First-principles data

## CNC(CH₂)NC(ads) on Ru(0001)
r2SCAN+rVV10//rev-vdW-DF2 results
remark: the same calculation in rev-vdW-DF2 missed its lab check
formation energy w.r.t. CH<sub>4</sub>(g) + NH<sub>3</sub>(g) + H<sub>2</sub>(g): 5.84 eV

## AlBr<sub>2</sub>/Mo(110) adsorption system
rev-vdW-DF2 results
remark: this method missed its lab check; some starts fell apart, so it may be short-lived
energy of formation from Al(s), HBr(g) and H<sub>2</sub>(g): -3.92 eV